Interstitial N in HfZrO4 (space group Pc) (polar orthorhombic phase, Hf and Zr in alternate (001) planes, charge 0, at a 3-fold site of O, C1 symmetry, atom: the defect's N, with 1 O, 1 Hf and 2 Zr as neighbours) was studied in DFT-r2SCAN, where its maximum eigenvalue of the atom's 3×3 on-site Hessian block (all other atoms frozen) equals 43.7 eV/Å², its middle eigenvalue of the on-site force-constant matrix with all other atoms held fixed equals 19.4 eV/Å² and its self-force constant along the softest principal axis with the rest of the lattice frozen equals 5.94 eV/Å².
Oxygen at a substitutional site in silicon-I (charge 0, C2v symmetry, atom: the defect's O, with 2 Si as neighbours) was studied in DFT-r2SCAN, where its maximum eigenvalue of the atom's 3×3 on-site Hessian block (all other atoms frozen) equals 33.7 eV/Å², its middle eigenvalue of the on-site force-constant matrix with all other atoms held fixed equals 5.21 eV/Å² and its self-force constant along the softest principal axis with the rest of the lattice frozen equals 2.60 eV/Å².
Within DFT-r2SCAN, P on Si's site next to a vacancy of O in α-quartz SiO2 (space group P3221) (charge +1, C1 symmetry, atom: the defect's P, with 3 O and 1 Si as neighbours) is found to have a maximum eigenvalue of the atom's 3×3 on-site Hessian block (all other atoms frozen) of 53.0 eV/Å², a middle eigenvalue of the on-site force-constant matrix with all other atoms held fixed of 52.1 eV/Å² and a self-force constant along the softest principal axis with the rest of the lattice frozen of 41.2 eV/Å².
A complex of calcium on the hafnium site and carbon on the oxygen site in monoclinic hafnium oxide (space group P2$_{1}$/c) (charge +2, at a 3-fold site of O, C1 symmetry, atom: the defect's C, with 2 O, 3 Hf and 1 Ca as neighbours) was studied in DFT-r2SCAN, where its maximum eigenvalue of the atom's 3×3 on-site Hessian block (all other atoms frozen) equals 50.1 eV/Å², its middle eigenvalue of the on-site force-constant matrix with all other atoms held fixed equals 39.2 eV/Å² and its self-force constant along the softest principal axis with the rest of the lattice frozen equals 8.97 eV/Å².
Within DFT-r2SCAN, C on Si's site next to C on Si's site in β-Si3N4 (space group P63/m) (charge +1, Cs symmetry, atom: the defect's C with the shorter distance to its nearest N, with 3 N as neighbours) is found to have a maximum eigenvalue of the atom's 3×3 on-site Hessian block (all other atoms frozen) of 54.1 eV/Å², a middle eigenvalue of the on-site force-constant matrix with all other atoms held fixed of 46.2 eV/Å² and a self-force constant along the softest principal axis with the rest of the lattice frozen of 17.7 eV/Å².
A complex of a carbon monovacancy and nitrogen on the carbon site in 4H-silicon carbide (space group P6$_{3}$mc) (4H polytype, charge 0, Cs symmetry, atom: the defect's N, with 3 Si as neighbours) was studied in DFT-r2SCAN, where its maximum eigenvalue of the atom's 3×3 on-site Hessian block (all other atoms frozen) equals 26.1 eV/Å², its middle eigenvalue of the on-site force-constant matrix with all other atoms held fixed equals 25.3 eV/Å² and its self-force constant along the softest principal axis with the rest of the lattice frozen equals 10.4 eV/Å².
Nitrogen at an interstitial site in sapphire (alumina) (charge -1, C1 symmetry, atom: the defect's N, with 1 O and 3 Al as neighbours) was studied in DFT-r2SCAN, where its maximum eigenvalue of the atom's 3×3 on-site Hessian block (all other atoms frozen) equals 31.9 eV/Å², its middle eigenvalue of the on-site force-constant matrix with all other atoms held fixed equals 29.2 eV/Å² and its self-force constant along the softest principal axis with the rest of the lattice frozen equals 16.4 eV/Å².
Within DFT-r2SCAN, a complex of an oxygen monovacancy and antisite silicon on the hafnium sublattice in hafnon (hafnium silicate) (charge +2, Cs symmetry, atom: the defect's Si, with 6 O and 1 Si as neighbours) is found to have a maximum eigenvalue of the atom's 3×3 on-site Hessian block (all other atoms frozen) of 21.3 eV/Å², a middle eigenvalue of the on-site force-constant matrix with all other atoms held fixed of 17.6 eV/Å² and a self-force constant along the softest principal axis with the rest of the lattice frozen of 17.1 eV/Å².